At the r2SCAN level, K4B10O15(OH)4 (C2/c) shows an electron DOS effective mass of 0.62 m_e, a N_C (300 K) of 1.2e+19 per cm³, a spacing of the two lowest CBs of 0.59 eV, a m_h of 49 m_e, a valence-band density-of-states effective mass of 17 m_e and an effective valence band density of states (300 K) of 1.8e+21 per cm³. According to r²SCAN+U, MnVO(PO4) (P-1) has an electron DOS effective mass of 10 m_e, a N_C (300 K) of 7.9e+20 per cm³, an energy separation to the next conduction band of the same spin of 0.06 eV, a m_h of 25 m_e, a valence-band density-of-states effective mass of 17 m_e and an effective valence band density of states (300 K) of 1.8e+21 per cm³. According to r2SCAN, gruzdevite (Cu6Hg3Sb4S12) has an electron DOS effective mass of 0.12 m_e, a N_C (300 K) of 1e+18 per cm³, a spacing of the two lowest CBs of 0.80 eV, a m_h of 0.80 m_e, a valence-band density-of-states effective mass of 1.7 m_e and an effective valence band density of states (300 K) of 5.5e+19 per cm³. According to r²SCAN+rVV10, RbPd2Se3 (P-3m1) has an electron DOS effective mass of 2.8 m_e, a N_C (300 K) of 1.2e+20 per cm³, a spacing of the two lowest CBs of 0.45 eV, a m_h of 1.2 m_e, a valence-band density-of-states effective mass of 4.9 m_e and an effective valence band density of states (300 K) of 2.7e+20 per cm³. At the r2SCAN level, Rb2LaHgF8 (P-1) shows an electron DOS effective mass of 12 m_e, a N_C (300 K) of 1e+21 per cm³, an energy separation to the next conduction band of the same spin of 3.86 eV, an energy distance to the bottom of the conduction band of opposite spin of 3.68 eV, a m_h of 38 m_e and a valence-band density-of-states effective mass of 11 m_e. At the r2SCAN level, Ti2Pt2InSb (I-42d) shows an electron DOS effective mass of 1.5 m_e, a N_C (300 K) of 4.8e+19 per cm³, a spacing of the two lowest CBs of 0.00 eV, a m_h of 1.5 m_e, a valence-band density-of-states effective mass of 4.4 m_e and an effective valence band density of states (300 K) of 2.3e+20 per cm³. At the r2SCAN level, Ba2Hf3O8 (C2/m) shows an electron DOS effective mass of 1.0 m_e, a N_C (300 K) of 2.6e+19 per cm³, a spacing of the two lowest CBs of 0.34 eV, a m_h of 3.6 m_e, a valence-band density-of-states effective mass of 9.0 m_e and an effective valence band density of states (300 K) of 6.8e+20 per cm³. According to r²SCAN+rVV10, C7H5BF2O3 (P2_1/c) has an electron DOS effective mass of 8.8 m_e, a N_C (300 K) of 6.5e+20 per cm³, a spacing of the two lowest CBs of 0.00 eV, a m_h of 3.4 m_e, a valence-band density-of-states effective mass of 3.9 m_e and an effective valence band density of states (300 K) of 2e+20 per cm³. At the r²SCAN+U+rVV10 level, C4H12Cu3Mo2N2O10 (P-1) shows an electron DOS effective mass of 17 m_e, a N_C (300 K) of 1.7e+21 per cm³, an energy separation to the next conduction band of the same spin of 0.14 eV, a m_h of 8.0 m_e, a valence-band density-of-states effective mass of 5.1 m_e and an effective valence band density of states (300 K) of 2.9e+20 per cm³. According to r²SCAN+U, SrBiMnSbO6 (Pc) has an electron DOS effective mass of 1.5 m_e, a N_C (300 K) of 4.4e+19 per cm³, an energy separation to the next conduction band of the same spin of 0.16 eV, a m_h of 6.8 m_e, a valence-band density-of-states effective mass of 8.0 m_e and an effective valence band density of states (300 K) of 5.6e+20 per cm³. At the r²SCAN+rVV10 level, NaBaTbCl6 (P-31c) shows an electron DOS effective mass of 5.5 m_e, a N_C (300 K) of 3.2e+20 per cm³, a spacing of the two lowest CBs of 0.00 eV, a m_h of 7.2 m_e, a valence-band density-of-states effective mass of 14 m_e and an effective valence band density of states (300 K) of 1.2e+21 per cm³. According to r²SCAN+U, Y2MnF8 (C2/m) has an electron DOS effective mass of 1.0 m_e, a N_C (300 K) of 2.6e+19 per cm³, an energy separation to the next conduction band of the same spin of 0.10 eV, a valence-band density-of-states effective mass of 31 m_e, an effective valence band density of states (300 K) of 4.2e+21 per cm³ and an energy separation to the next valence band of the same spin of 0.03 eV. According to r2SCAN, CsLa(SeO3)2 (C2/c) has an electron DOS effective mass of 5.9 m_e, a N_C (300 K) of 3.6e+20 per cm³, a spacing of the two lowest CBs of 0.12 eV, a m_h of 4.3 m_e, a valence-band density-of-states effective mass of 5.4 m_e and an effective valence band density of states (300 K) of 3.2e+20 per cm³. According to r2SCAN, BaAgSeF (P4/nmm) has an electron DOS effective mass of 0.35 m_e, a N_C (300 K) of 5.2e+18 per cm³, a spacing of the two lowest CBs of 1.18 eV, a m_h of 0.96 m_e, a valence-band density-of-states effective mass of 3.0 m_e and an effective valence band density of states (300 K) of 1.3e+20 per cm³. According to r²SCAN+U, Mg30FeAlO32 (P4/mmm) has an electron DOS effective mass of 0.28 m_e, a N_C (300 K) of 3.7e+18 per cm³, an energy separation to the next conduction band of the same spin of 2.08 eV, an energy distance to the bottom of the conduction band of opposite spin of 0.03 eV, a valence-band density-of-states effective mass of 17 m_e and an effective valence band density of states (300 K) of 1.7e+21 per cm³. At the r²SCAN+rVV10 level, C10H14B2Cl4N2O4Pd (P-1) shows an electron DOS effective mass of 1.9 m_e, a N_C (300 K) of 6.4e+19 per cm³, a spacing of the two lowest CBs of 0.64 eV, a m_h of 13 m_e, a valence-band density-of-states effective mass of 13 m_e and an effective valence band density of states (300 K) of 1.2e+21 per cm³.